Calculated properties

V_O + 2 H near the a-Al2O3/a-InGaZn4O7 interface, 1.9 Å into the a-Al2O3 from interface 1 / hybrid DFT (HSE06) (remark: one site in one model; a lower structure may be missing; the passivant doesn't stay bonded at the defect; its depth differs with its charge; not checked against measurements) / defect passivation energy, H2 molecule reference, mid-gap Fermi level of amorphous InGaZn4O7 (negative = energy released) -2.09 eV
gas-phase reaction MoCl4(PMe3)2 → MoCl4(PMe3) + PMe3 / a collision-limit estimate on r2SCAN-D4//PBE0-D3(BJ) (remark: not checked against measurements) / log10(k∞,max/s⁻¹) at 200 °C 4.3 / log10(k∞,max/s⁻¹) at 300 °C 6.7 / log10(k∞,max/s⁻¹) at 400 °C 8.3
the reaction AlH3(N(CH3)3)* → AlH2(N(CH3)3)* + H* on Al/Ir-terminated IrAl(110) / optB88-vdW//rev-vdW-DF2 (remark: this method puts whole depositions too far uphill; a bond is so stretched that an adsorbate may be little more than its pieces) / ΔE_r (each adsorbed species calculated separately) -0.15 eV
gas-phase dissociative electron attachment e⁻ + Ga(tBu) → Ga + tBu⁻ / r2SCAN-D4//ωB97X-D3(BJ) (remark: not checked against measurements) / thermodynamic threshold (T = 0 K) 2.15 eV
amorphous indium gallium zinc oxide (In:Ga:Zn = 5:1:3 in atomic ratio) with interstitial hydrogen, charge: +1, species: hydroxyl, metal neighbors of O: In 2.18 Å, Zn 2.20 Å, In 2.25 Å, H to next O: 2.0 Å / DFT (r2SCAN) (remark: a learned potential made the glass; this method's wavenumbers just missed their lab check) / O-H stretching mode frequency (harmonic) 3478 cm-1 / O–H bond length 0.978 angstrom / Bader charge on H 0.58 e
gas-phase SiF2(OSiH3) fragmentation yielding SiF2 and SiH3O / ωB97M-V//ωB97X-D3(BJ) (remark: not checked against measurements) / BDE at 0 K 3.40 eV
amorphous phase of In-Ga-Zn-O with 1:4:1 cation stoichiometry, O atom (bonded to 1 In, 1 Ga and 1 Zn at 1.80 to 2.20 Å), non-defective cell, melt-quench realization 2 / DFT (r2SCAN) (remark: such values missed their lab check; a learned potential made the glass) / C_Q(¹⁷O) 5.31 MHz / EFG tensor asymmetry 0.58
gaseous PF3⁺, doublet, cation of: phosphorus trifluoride / ωB97X-D3(BJ) / center-to-ligand P-F separation 1.504 angstrom / F-P-F bond angle 109 deg
amorphous In-Ga-Zn oxide (In:Ga:Zn = 4:1:1), O atom (neighbours In at 2.17 Å (which has 6 O), In at 2.20 Å (6 O), In at 2.22 Å (5 O), In at 2.35 Å (6 O); 3.88 Å from the defect) at an O vacancy holding one H (charge +1; as H on metal; the missing O was bonded to 4 In; nearest metals In at 2.0 Å, In at 2.1 Å, In at 2.2 Å, In at 2.8 Å and In at 3.7 Å) / r2SCAN ΔSCF (remark: not checked against measurements; a learned potential made the glass; without the cell's charged background, about 0.2 eV higher per unit of positive charge) / core-electron binding energy shift ΔCEBE of O 1s from the O mean in the defect-free film 0.00 eV
a-In-Zn-O (cation ratio In:Zn = 1:3), O atom (neighbours Zn at 1.91 Å (which has 4 O), Zn at 1.95 Å (4 O), Zn at 1.96 Å (5 O), Zn at 2.02 Å (4 O); H at 2.14 Å; 2.14 Å from the defect) at interstitial H (charge 0; as H on metal; nearest metals Zn at 1.7 Å, Zn at 2.0 Å, Zn at 2.2 Å, Zn at 2.7 Å and Zn at 2.8 Å) / HSE06 on r2SCAN geometries (remark: a learned potential made the glass; the structure isn't a minimum in HSE06; this form is never the stable one in HSE06) / isotropic hyperfine interaction constant of the ¹⁷O nucleus -47.7 MHz / smallest-magnitude principal value of the ¹⁷O hyperfine tensor -33.0 MHz / principal ¹⁷O hyperfine coupling constant of intermediate magnitude -33.2 MHz / largest-magnitude principal value of the ¹⁷O hyperfine tensor -77.0 MHz
Ru(acac)3 adsorbed on Al-terminated RuAl(100), acac: acetylacetonate / rev-vdW-DF2 / ΔZPE of adsorption -0.05 eV / net charge of the adsorbed species by Bader analysis -2.57 e / work-function difference between the surface with and without the adsorbate, one adsorbate per 1.61 nm² -0.18 eV / ω_max of the adsorbate (harmonic) 3103 cm-1
4-atom W nanocluster on a single-layer 1T-PtSe2 nanosheet, prior to any reaction with the substrate / rev-vdW-DF2 (remark: the same calculation in r2SCAN+rVV10 missed its lab check; rests on an intact structure that is metastable against reacting with the surface; the flat form isn't level) / energy of the heaped or upright form less the flat-lying form -0.73 eV
trifluoroacetylacetone (enol) adsorbed on Si(100)-(2×1), with one OH and one H on each dimer, and every OH on the same side of the row, molecular adsorbate, areal density 0.85 nm⁻² / r2SCAN+rVV10 (remark: at best metastable, as a reacted form is lower in r2SCAN+rVV10) / distortion energy of the surface on adsorption 0.06 eV / adsorbate preparation energy 0.03 eV / interaction energy of the deformed adsorbate and surface -0.76 eV / non-local van der Waals contribution to the adsorption energy -0.30 eV
AlMe3 adsorbed on AlN(0001), with three F for every four top Al atoms, molecular adsorbate, areal density 1.00 nm⁻² / RPBE-D3//r2SCAN+rVV10 (remark: not checked against measurements; the slab has an unscreened polarization field; a bond of the surface opens) / adsorption energy with respect to half a free trimethylaluminum dimer -2.54 eV
wurtzite Al0.67Sc0.33N(0001) sandwiched between short-circuited W-terminated WN(0001) electrodes, 8 cation monolayers, alloy ordered with zigzag chains of the minor cation, misfit taken up by straining the NiAs-type WN, atomically abrupt interfaces, no domain walls / self-consistent HSE06 on r2SCAN+rVV10 geometries (remark: not checked against measurements; a hybrid is unreliable in the metal) / internal electric field along the film normal (positive along the polarization) 5.7 MV/cm
lone W adatom on the Ni-alloyed Mo(110) surface, with Ni in 25% of top-layer sites / transition-state theory on RPBE with r2SCAN+rVV10's prefactor (remark: not checked against measurements; the added element's arrangement is assumed; the prefactor is assumed, and may be tenfold off) / single-path rate of place exchange between adatom and surface atom at 25 °C 5e-08 s⁻¹ / single-path rate of place exchange between adatom and surface atom at 100 °C 0.00046 s⁻¹ / single-path rate of place exchange between adatom and surface atom at 250 °C 15 s⁻¹ / single-path rate of place exchange between adatom and surface atom at 400 °C 4800 s⁻¹